First-principles data

| formula | symmetry | functional | D(E) averaged from about 0.4 eV below to about 0.4 eV above E<sub>F</sub> [states/eV per atom] |
|---|---|---|---|
| Mg<sub>15</sub>CdRh<sub>8</sub> | Imm2 | rMS-RPBEl | 0.408 |